DFT results

Crystal, System, Functional, Remark, Result
amorphous InGaZnO4 of low density (5.53 g/cm³), hydroxyl's O at interstitial H (charge +1), r²SCAN, such values missed their lab check; a learned potential made the glass; some sites aren't minima in HSE06; some sites include a lasting rearrangement of the glass, "size of the quadrupole coupling C_Q of ¹⁷O (mean over the 5 sites where it's bonded to 2 In and 1 Zn) 5.20 MHz; size of the quadrupole coupling C_Q of ¹⁷O (mean over the 3 sites where it's bonded to 3 In) 5.46 MHz; size of the quadrupole coupling C_Q of ¹⁷O (mean over the 4 sites where it's bonded to 1 In and 1 Ga) 6.64 MHz; size of the quadrupole coupling C_Q of ¹⁷O (mean over the 3 sites where it's bonded to 1 In, 1 Ga and 1 Zn) 5.44 MHz"
amorphous oxide with a metal composition of In:Ga:Zn = 1:3:6, hydroxyl's O at an O vacancy holding two H (charge +2), LAK on r2SCAN geometries, such values missed their lab check; a learned potential made the glass; some sites aren't minima in HSE06; some sites include a lasting rearrangement of the glass, size of the quadrupole coupling C_Q of ¹⁷O (mean over 4 sites) 6.13 MHz; size of the quadrupole coupling C_Q of ¹⁷O (lowest of 4 sites) 4.61 MHz; size of the quadrupole coupling C_Q of ¹⁷O (highest of 4 sites) 7.19 MHz; scatter (1σ) of the size of the quadrupole coupling C_Q of ¹⁷O (over 4 sites) 1.15 MHz
amorphous oxide with a metal composition of In:Ga:Zn = 5:1:6, O atom (of those within 4 Å) whose 1s level changes most at an O vacancy holding one H (charge -1; with two electrons trapped on metals), LAK on r2SCAN geometries, such values missed their lab check; a learned potential made the glass; most sites may ionize in a larger cell; some sites aren't minima in HSE06; some sites include a lasting rearrangement of the glass; most sites are probably less stable than at charge +1, size of the quadrupole coupling C_Q of ¹⁷O (mean over 12 sites) 3.13 MHz; size of the quadrupole coupling C_Q of ¹⁷O (lowest of 12 sites) 1.48 MHz; size of the quadrupole coupling C_Q of ¹⁷O (highest of 12 sites) 4.87 MHz; scatter (1σ) of the size of the quadrupole coupling C_Q of ¹⁷O (over 12 sites) 1.09 MHz
amorphous oxide with a metal composition of In:Ga:Zn = 1:1:2, O atom (of those within 4 Å) whose 1s level changes most at an O vacancy holding one H (charge +1), r²SCAN, such values missed their lab check; a learned potential made the glass; some sites include a lasting rearrangement of the glass, size of the quadrupole coupling C_Q of ¹⁷O (mean over 17 sites) 3.66 MHz; size of the quadrupole coupling C_Q of ¹⁷O (lowest of 17 sites) 1.75 MHz; size of the quadrupole coupling C_Q of ¹⁷O (highest of 17 sites) 5.98 MHz; scatter (1σ) of the size of the quadrupole coupling C_Q of ¹⁷O (over 17 sites) 1.37 MHz
amorphous oxide with a metal composition of In:Ga:Zn = 10:1:1, O atom (of those within 4 Å) whose 1s level changes most at an O vacancy holding one H (charge -1; with two electrons trapped on metals), r²SCAN, such values missed their lab check; a learned potential made the glass; most sites may ionize in a larger cell; some sites include a lasting rearrangement of the glass; most sites are probably less stable than at charge +1, size of the quadrupole coupling C_Q of ¹⁷O (mean over 9 sites) 3.84 MHz; size of the quadrupole coupling C_Q of ¹⁷O (lowest of 9 sites) 0.68 MHz; size of the quadrupole coupling C_Q of ¹⁷O (highest of 9 sites) 6.28 MHz; scatter (1σ) of the size of the quadrupole coupling C_Q of ¹⁷O (over 9 sites) 1.71 MHz
amorphous oxide with a metal composition of In:Ga:Zn = 2:2:1, hydroxyl's O at interstitial H (charge -1; with two electrons trapped on metals), LAK on r2SCAN geometries, such values missed their lab check; a learned potential made the glass; some sites may ionize in a larger cell; some sites aren't minima in HSE06; some sites include a lasting rearrangement of the glass; most sites are probably less stable than at charge +1, size of the quadrupole coupling C_Q of ¹⁷O (mean over 32 sites) 5.53 MHz; size of the quadrupole coupling C_Q of ¹⁷O (lowest of 32 sites) 2.03 MHz; size of the quadrupole coupling C_Q of ¹⁷O (highest of 32 sites) 7.55 MHz; scatter (1σ) of the size of the quadrupole coupling C_Q of ¹⁷O (over 32 sites) 1.10 MHz; size of the quadrupole coupling C_Q of ¹⁷O (mean over the 4 sites where it's bonded to 2 In) 6.02 MHz; size of the quadrupole coupling C_Q of ¹⁷O (mean over the 4 sites where it's bonded to 2 In and 1 Ga) 5.89 MHz
amorphous In-Zn oxide (In:Zn = 1:3), O atom (of those within 4 Å) whose 1s level changes most at an O vacancy (charge 0), r²SCAN, such values missed their lab check; a learned potential made the glass; most sites may ionize in a larger cell; some sites aren't minima in HSE06; some sites include a lasting rearrangement of the glass, size of the quadrupole coupling C_Q of ¹⁷O (mean over 16 sites) 2.50 MHz; size of the quadrupole coupling C_Q of ¹⁷O (lowest of 16 sites) 0.86 MHz; size of the quadrupole coupling C_Q of ¹⁷O (highest of 16 sites) 4.23 MHz; scatter (1σ) of the size of the quadrupole coupling C_Q of ¹⁷O (over 16 sites) 0.80 MHz; size of the quadrupole coupling C_Q of ¹⁷O (mean over the 3 sites where it's bonded to 3 In and 1 Zn) 2.47 MHz; size of the quadrupole coupling C_Q of ¹⁷O (mean over the 8 sites where it's bonded to 1 In and 3 Zn) 2.37 MHz
amorphous In-Ga-O with In:Ga = 2:1, O atom (of those within 4 Å) whose 1s level changes most at an O vacancy (charge +2), HSE06 on r2SCAN geometries, such values missed their lab check; a learned potential made the glass; some sites aren't minima in HSE06; some sites include a lasting rearrangement of the glass, size of the quadrupole coupling C_Q of ¹⁷O (mean over 7 sites) 3.95 MHz; size of the quadrupole coupling C_Q of ¹⁷O (lowest of 7 sites) 2.56 MHz; size of the quadrupole coupling C_Q of ¹⁷O (highest of 7 sites) 6.23 MHz; scatter (1σ) of the size of the quadrupole coupling C_Q of ¹⁷O (over 7 sites) 1.42 MHz